Simulation summary

4-layer GaS with AbbA BccB CaaC AccA stacking, site letters run upward through the stack, cations lowercase and anions uppercase / r²SCAN+rVV10 (remark: not checked against measurements) / mean electrostatic potential at layer 2's atoms minus layer 1's (from the bottom) -4.4 mV / electron transfer upward from layer 1 to layer 2 0.48 ×10¹² cm⁻² / mean electrostatic potential at layer 3's atoms minus layer 2's (from the bottom) -10.0 mV / electron transfer upward from layer 2 to layer 3 0.51 ×10¹² cm⁻² / mean electrostatic potential at layer 4's atoms minus layer 3's (from the bottom) -5.9 mV / electron transfer upward from layer 3 to layer 4 0.02 ×10¹² cm⁻²